[PBE+D3(BJ)] cubic boron monoarsenide, at a pressure of 6 GPa: effective mass of electrons = 0.29 m_e
[TASK] rock salt caesium fluoride, at a pressure of 2 GPa: effective mass of electrons = 0.57 m_e